Computed values

We ran optB88-vdW on intermetallic LaIrPb$_{2}$ (Cmcm) (remark: doubtful: it includes the strain energy of another functional's geometry) and found that its formation energy from the elements is -0.2 eV per atom. When Pt2HfGe2 (I4/mmm) is calculated with LDA (remark: doubtful: it includes the strain energy of another functional's geometry), the formation energy from the elements is -0.4 eV per atom. When La$_{4}$IrO$_{7}$ (lanthanum iridium oxide) (C2/m) is calculated with r2SCAN, the formation energy from the elements is -3.2 eV per atom. We ran MACE-MPA-0 (machine-learned potential) on Be$_{2}$Pb$_{2}$SSe$_{3}$ (P3m1) and found that its formation energy from the elements is -0.5 eV per atom. When intermetallic Co$_{5}$NiCu$_{4}$ (P3m1) is calculated with optB88-vdW (remark: doubtful: it includes the strain energy of another functional's geometry), the formation energy from the elements is 0.1 eV per atom. When intermetallic Y$_{2}$Ni$_{2}$In (Immm) is calculated with PET-OMat-S (machine-learned potential), the formation energy from the elements is -0.5 eV per atom. We ran LDA on PSeCl (P21/m) and found that its formation energy from the elements is -0.3 eV per atom. When Sr$_{4}$Au$_{4}$AsPBi$_{2}$ (P3m1) is calculated with r2SCAN, the formation energy from the elements is -0.9 eV per atom. We ran PET-OMat-S (machine-learned potential) on Hf2Ru2SiGe3 (Amm2) and found that its formation energy from the elements is -0.4 eV per atom. When CoIr$_{2}$PdGe$_{4}$ (cobalt iridium palladium germanide) (Pm) is calculated with PBEsol, the formation energy from the elements is -0.4 eV per atom. We ran MACE-MPA-0 (machine-learned potential) on intermetallic MnNi$_{3}$Cu$_{3}$ (I4mm) and found that its formation energy from the elements is 0.1 eV per atom. We ran HSE06 on intermetallic Sc$_{6}$Ru$_{3}$Pd$_{2}$ (Immm) and found that its formation energy from the elements is -0.8 eV per atom. We ran HSE06 on La2Ni3MnPb4 (P-4m2) (remark: not the ground state) and found that its formation energy from the elements is -0.4 eV per atom. When W2Pd3Pt3 (C222) is calculated with PET-OMat-S (machine-learned potential), the formation energy from the elements is -0.2 eV per atom. We ran r2SCAN on Y$_{2}$Ru$_{6}$Al$_{3}$B (yttrium ruthenium aluminum boride) (P$\bar{6}$m2) and found that its formation energy from the elements is -0.4 eV per atom. We ran HSE06 on ordered NiGe$_{0.5}$Si$_{0.5}$ (P4/nmm) (remark: doubtful: it includes the strain energy of another functional's geometry) and found that its formation energy from the elements is -0.4 eV per atom. When intermetallic NbCr$_{5}$Mo$_{6}$ (Immm) is calculated with HSE06 (remark: doubtful: it includes the strain energy of another functional's geometry), the formation energy from the elements is 0.5 eV per atom. We ran MACE-MPA-0 (machine-learned potential) on Gd$_{6}$TaO$_{12}$ (gadolinium tantalum oxide) (R$\bar{3}$) and found that its formation energy from the elements is -3.5 eV per atom. When intermetallic NiRhAl$_{4}$ (P3m1) is calculated with SCAN (remark: doubtful: it includes the strain energy of another functional's geometry), the formation energy from the elements is -0.5 eV per atom. When intermetallic Mo$_{6}$SnGa (P4/mmm) is calculated with rMS-RPBEl, the formation energy from the elements is 0.2 eV per atom. We ran rev-vdW-DF2 on C$_{6}$H$_{2}$B$_{2}$Cl$_{2}$Se$_{4}$ (P$\bar{1}$) and found that its formation energy from the elements is -0.1 eV per atom. When intermetallic BaCoZnAl (R3m) is calculated with HSE06 (remark: doubtful: it includes the strain energy of another functional's geometry), the formation energy from the elements is 0.1 eV per atom. We ran LDA on Cd$_{2}$Hg$_{2}$ZnSe$_{5}$ (cadmium mercury zinc selenide) (I$\bar{4}$m2) (remark: doubtful: it includes the strain energy of another functional's geometry) and found that its formation energy from the elements is -0.4 eV per atom. When nickel monogermanide (P2$_{1}$3) is calculated with PET-OMat-S (machine-learned potential), the formation energy from the elements is -0.2 eV per atom. We ran MACE-MPA-0+D3(BJ) (machine-learned potential) on HgScAlSe$_{2}$Te$_{2}$ (C2) and found that its formation energy from the elements is -0.7 eV per atom. When Sr2Au6In (Fm-3m) is calculated with LDA (remark: doubtful: it includes the strain energy of another functional's geometry), the formation energy from the elements is -0.5 eV per atom. We ran OFR2 on CsHgGaF6 (P312) and found that its formation energy from the elements is -2.3 eV per atom. We ran WC on Cd$_{2}$MgWO$_{6}$ (cadmium magnesium tungsten oxide) (P2$_{1}$/c) (remark: doubtful: it includes the strain energy of another functional's geometry) and found that its formation energy from the elements is -1.9 eV per atom. We ran LAK on MgSc$_{2}$N (magnesium scandium nitride) (P6$_{3}$/mmc) (remark: doubtful: it includes the strain energy of another functional's geometry) and found that its formation energy from the elements is -1.0 eV per atom. We ran SCAN+rVV10 on ZrSn$_{3}$Se$_{8}$ (zirconium tin selenide) (P$\bar{3}$m1) and found that its formation energy from the elements is -0.6 eV per atom. When intermetallic Ta$_{5}$Nb$_{4}$ (Fmmm) is calculated with OFR2 (remark: doubtful: it includes the strain energy of another functional's geometry), the formation energy from the elements is 0.0 eV per atom. When intermetallic Hf$_{6}$CrOsRu$_{4}$ (Immm) is calculated with PBEsol, the formation energy from the elements is -0.6 eV per atom.